compound; case; method; remark; result
gas-phase reaction Si(CH3)3(OCH3) + Si(OCH3)(OSiH3)3 → Si(CH3)3(OSi(OSiH3)3) + CH3OCH3; "second reactant: a molecular model of a methoxy group; surface modeled: silica"; PW6B95-D3(BJ)//ωB97X-D3(BJ); not checked against measurements; ΔHr(T = 298 K) -44.9 kJ mol⁻¹
gas-phase reaction Bi(OiPr)3 + NH3 → Bi(NH2)(OiPr)2 + iPrOH; -; ωB97M(2)//PBE0-D3(BJ); not checked against measurements; 298 K reaction enthalpy 41.5 kJ mol⁻¹
the gas-phase reaction CH3C(CH2)NH2 → CH2C(CH2)NH2 + H; -; r²SCAN-D4//PBE0-D3(BJ); not checked against measurements; ΔHr(T = 298 K) 351.7 kJ mol⁻¹
gas-phase reaction WOCl4 + HF → WOFCl3 + HCl; -; ωB97M(2)//PBE0-D3(BJ); -; 298 K reaction enthalpy -19.4 kJ mol⁻¹
the gas-phase reaction Al(N(CH3)2)2(CH3O) → Al(N(CH3)2)(CH3N)(CH3O) + CH3; -; CCSD(T)//PBE0-D3(BJ); not checked against measurements; ΔHr(T = 298 K) 363.2 kJ mol⁻¹
gas-phase ligand exchange CuCl + Al(N(CH3)2)3 → Cu(N(CH3)2) + Al(N(CH3)2)2Cl; -; PW6B95-D3(BJ)//ωB97X-D3(BJ); not checked against measurements; ΔHr(T = 298 K) 66.2 kJ mol⁻¹
gas-phase reaction CHCCHCCF2 → CHCCHCCF + F; -; optB88-vdW//PBE0-D3(BJ); not checked against measurements; ΔHr(T = 298 K) 467.6 kJ mol⁻¹
gas-phase reaction Ir(MeCp)(cod) → IrH(cod) + cyclo[C(CH2)CHCHCHCH]; cod: 1,5-cyclooctadiene; r²SCAN-D4//PBE0-D3(BJ); not checked against measurements; ΔHr(T = 298 K) 346.3 kJ mol⁻¹
gas-phase reaction GaMe2(OiPr) + HF → GaMeF(OiPr) + CH4; -; ωB97M(2)//PBE0-D3(BJ); -; 298 K reaction enthalpy -107.6 kJ mol⁻¹
gas-phase reaction HfI4 + cyclo[OSiH2OSiH2OSiH2] → Hf(OSiH2OSiH2OSiH2I)I3; "second reactant: a molecular model of a siloxane ring of three Si; surface modeled: silica"; ωB97M-V//ωB97X-D3(BJ); "not checked against measurements; the new group bends back onto the metal, which a surface may not allow; the bond is only partly broken in the product"; "ΔHr(T = 298 K) -25.2 kJ mol⁻¹; Gibbs free energy of reaction at 100 °C and 1 bar 31.0 kJ mol⁻¹; Gibbs free energy of reaction at 200 °C and 1 bar 47.0 kJ mol⁻¹; Gibbs free energy of reaction at 300 °C and 1 bar 62.9 kJ mol⁻¹; Gibbs free energy of reaction at 400 °C and 1 bar 78.7 kJ mol⁻¹"
gas-phase reaction Nb(NtBu)(NMe2)3 → Nb(NtBu)H(NMe2)2 + MeN=CH2; -; ωB97M-V//PBE0-D3(BJ); not checked against measurements; "298 K reaction enthalpy 177.4 kJ mol⁻¹; Gibbs free energy change of the reaction at 298 K and 1 bar 122 kJ mol⁻¹; Gibbs free energy change of the reaction at 500 K and 1 bar 82 kJ mol⁻¹; Gibbs free energy change of the reaction at 700 K and 1 bar 43 kJ mol⁻¹"
gas-phase reaction CH3CH2CH3 → CH3CHCH3 + H; -; CCSD(T)//PBE0-D3(BJ); not checked against measurements; ΔHr(T = 298 K) 411.4 kJ mol⁻¹
gas-phase reaction SiPh(OMe)3 + NH3 → SiPh(NH2)(OMe)2 + MeOH; -; ωB97M(2)//PBE0-D3(BJ); not checked against measurements; 298 K reaction enthalpy 47.0 kJ mol⁻¹
gas-phase reaction CH3CH2CH2CH3 → CH3CHCHCH3 + H2; -; rev-vdW-DF2//PBE0-D3(BJ); not checked against measurements; ΔHr(T = 298 K) 104.1 kJ mol⁻¹
gas-phase reaction Zr(OMe)4 + H2S → Zr(OMe)3(SH) + MeOH; -; ωB97M(2)//PBE0-D3(BJ); not checked against measurements; 298 K reaction enthalpy 34.8 kJ mol⁻¹
ligand-exchange pathway from Nb(CH₃)₃Cl₂ + AlH₃ to NbH(CH₃)₃Cl + AlH₂Cl in the gas phase; -; ωB97M-V//ωB97X-D3(BJ); not checked against measurements; "ΔHr(T = 298 K) -2.4 kJ mol⁻¹; Gibbs free energy of reaction at 100 °C and 1 bar -11.0 kJ mol⁻¹; Gibbs free energy of reaction at 200 °C and 1 bar -14.5 kJ mol⁻¹; Gibbs free energy of reaction at 300 °C and 1 bar -18.1 kJ mol⁻¹; Gibbs free energy of reaction at 400 °C and 1 bar -21.9 kJ mol⁻¹"
gas-phase silylation Co(tmeda)Cl2 + Si2H6 → Co(tmeda)(SiH3)Cl + SiH3Cl; tmeda: tetramethylethylenediamine; r²SCAN-D4//ωB97X-D3(BJ); not checked against measurements; ΔHr(T = 298 K) 55.0 kJ mol⁻¹
gas-phase reaction Al(Me-amd)I2 → AlI2 + Me-amd; Me-amd: N,N'-dimethylacetamidinate; rev-vdW-DF2//PBE0-D3(BJ); not checked against measurements; ΔHr(T = 298 K) 458.4 kJ mol⁻¹
gas-phase reaction SiH2Me2 + H2O → SiHMe2(OH) + H2; -; ωB97M-V//PBE0-D3(BJ); -; "298 K reaction enthalpy -86.9 kJ mol⁻¹; Gibbs free energy change of the reaction at 298 K and 1 bar -82 kJ mol⁻¹; Gibbs free energy change of the reaction at 500 K and 1 bar -80 kJ mol⁻¹; Gibbs free energy change of the reaction at 700 K and 1 bar -78 kJ mol⁻¹"
ligand-exchange pathway from Al(CH₃)₂Cl + SiH₂Cl₂ to AlH(CH₃)Cl + SiHCl₂CH₃ in the gas phase; -; r²SCAN-D4//ωB97X-D3(BJ); not checked against measurements; ΔHr(T = 298 K) -10.2 kJ mol⁻¹
gas-phase reaction ScCl3 → ScCl2 + Cl; -; r²SCAN-D4//PBE0-D3(BJ); not checked against measurements; ΔHr(T = 298 K) 503.3 kJ mol⁻¹
reaction of AlH(CH₃)₂ with HI to form Al(CH₃)₂I and H₂ in the gas phase; -; PBE0-D3(BJ)//ωB97X-D3(BJ); -; ΔHr(T = 298 K) -149.8 kJ mol⁻¹
gas-phase reaction Al(C2H5)3 → AlH(C2H5)2 + C2H4; -; optB88-vdW//PBE0-D3(BJ); the same calculation in ωB97M-V missed its lab check; ΔHr(T = 298 K) 110.9 kJ mol⁻¹
gas-phase reaction Al(CH3CH(CH2)CH3)3 → Al(CH3CH(CH2)CH3)2(CH3) + CH3CHCH2; -; CCSD(T)//PBE0-D3(BJ); not checked against measurements; ΔHr(T = 298 K) 79.1 kJ mol⁻¹
gas-phase reaction VH4 + H2O → VH3(OH) + H2; -; ωB97M-V//PBE0-D3(BJ); not checked against measurements; "298 K reaction enthalpy -173.2 kJ mol⁻¹; Gibbs free energy change of the reaction at 298 K and 1 bar -170 kJ mol⁻¹; Gibbs free energy change of the reaction at 500 K and 1 bar -169 kJ mol⁻¹; Gibbs free energy change of the reaction at 700 K and 1 bar -168 kJ mol⁻¹"
the gas-phase reaction Nb(OEt)5 → Nb(OH)(OEt)4 + C2H4; -; CCSD(T)//PBE0-D3(BJ); not checked against measurements; 298 K reaction enthalpy 59.5 kJ mol⁻¹
gas-phase reaction Sn(iPr-amd)2 + H2O → Sn(OH)(iPr-amd) + HiPr-amd; iPr-amd: N,N'-diisopropylacetamidinato; ωB97M(2)//PBE0-D3(BJ); not checked against measurements; 298 K reaction enthalpy 13.3 kJ mol⁻¹
gas-phase reaction Mo(O)HBr2 → MoOBr + HBr; -; ωB97M-V//PBE0-D3(BJ); not checked against measurements; "298 K reaction enthalpy 245.8 kJ mol⁻¹; Gibbs free energy change of the reaction at 298 K and 1 bar 202 kJ mol⁻¹; Gibbs free energy change of the reaction at 500 K and 1 bar 171 kJ mol⁻¹; Gibbs free energy change of the reaction at 700 K and 1 bar 141 kJ mol⁻¹"
the gas-phase ligand exchange NbF5 + SiH2Cl2 → NbHF4 + SiHCl2F; -; CCSD(T)//ωB97X-D3(BJ); not checked against measurements; ΔHr(T = 298 K) 14.2 kJ mol⁻¹
the gas-phase reaction TaMe5 + HF → TaMe4F + CH4; -; CCSD(T)//PBE0-D3(BJ); -; 298 K reaction enthalpy -209.6 kJ mol⁻¹
gas-phase reaction RuF3 + SiH4 → RuHF2 + SiH3F; -; PBE0-D3(BJ); not checked against measurements; "298 K reaction enthalpy -153.9 kJ mol⁻¹; reaction entropy change at 298 K, 1 bar 8 J/(mol K)"
the gas-phase reaction W(CH3)6 → W(CH3)5 + CH3; -; r²SCAN-D4//PBE0-D3(BJ); -; ΔHr(T = 298 K) 140.3 kJ mol⁻¹